DFT results

## Fe<sub>3</sub>Co<sub>2</sub>Ni<sub>3</sub> intermetallic [P4mm], (110)-oriented surface, 6.9 Å thick layer
PBEsol results
work function Φ: 4.7 eV